First-principles data

wurtzite GaN, manganese atom occupying a gallium lattice site adjacent to a phosphorus atom occupying a nitrogen lattice site (Mn_Ga–P_N), charge +1, spin 3/2, about Cs symmetry, nucleus: Ga with 4 N at 1.93 to 1.98 Å, 3.28 Å from the atom with the most spin, mean of 2 alike
functional: DD-PBE0 on HSE06 geometries
remark: the isotropic part lacks core polarization
A_iso(⁶⁹Ga): 29.2 MHz
axial hyperfine coupling constant b of ⁶⁹Ga (with A∥ = a + 2b): 1.77 MHz

beta-Ga2O3, calcium atom occupying a gallium lattice site adjacent to a chlorine atom occupying an oxygen lattice site (Ca_Ga–Cl_O), charge +2, spin 1, on the Ga site with 4 O at a mean 1.84 Å and the O site with 3 Ga at a mean 1.91 Å, about C1 symmetry, nucleus: Ga with 6 O at 1.90 to 2.20 Å, 2.0 Å from the atom with the most spin
functional: DD-PBE0 on HSE06 geometries
remark: the isotropic part lacks core polarization
A_iso(⁶⁹Ga): -25.2 MHz
axial hyperfine coupling constant b of ⁶⁹Ga (with A∥ = a + 2b): -0.34 MHz